At the PET-MAD-S 1.6 (machine-learned potential) level, BaO [P42/mnm] shows an average volume per atom of 26.4 Å^3/atom. At the GGA-PBEsol level, CaSrBiAsO6 [R3, No. 146] shows a harmonic mean of the directional hole effective masses of 1.573 m_e, a modulus of rigidity (Hill average) of 54.05 GPa, an E_Hill of 142.8 GPa, a C11 of 236.8 GPa and a C12 of 107.4 GPa. According to SevenNet-l3i5 (machine-learned potential), BaCu2Te2 [P-3m1, No. 164] (cell parameters taken from SrCu2Te2) (remark: without LO-TO splitting) has a top zone-centre optical mode of 152 cm⁻¹. According to GGA-PBEsol, YTiB4 [Pmma, No. 51] (2/2 superlattice) has an electron-phonon mass enhancement parameter λ of 0.312 and a mean free path of electrons at 300 K of 10.06 nm. According to HSE, Ti3W3Ge2Si [P-62m] has a computed E_gap of 0.00 eV. At the vdW-DF3-opt2 level, Ge3S4Te2 [P3m1] shows a formation energy per atom of -0.19 eV atom⁻¹. At the GGA-PBEsol level, InSeS [P2_1/c, No. 14] shows a lowest optical phonon frequency at Γ (imaginary shown as negative) of 34.11 cm⁻¹, an average electronic part of the relative permittivity of 8.665 and a polarization-averaged long-wavelength refractive index of 2.944. According to HISS, AgCu [Pm-3m] (on the lattice of PdCu) has a density of states within about 0.2 eV of the Fermi energy of 0.221 states/eV per atom and a Fermi velocity averaged over the Fermi surface of 16.11 10⁵ m/s.